Simulation summary

| Crystal | Symmetry | Method | Remark | ΔH_mix relative to VPt₃ (Pm3̄m) and VPd₃ (Pm3̄m) [meV atom⁻¹] |
|---|---|---|---|---|
| VPd₂Pt | P4/mmm, no. 123 | RPA@PBEsol | doubtful: it includes the strain energy of another functional's geometry | -1.953 |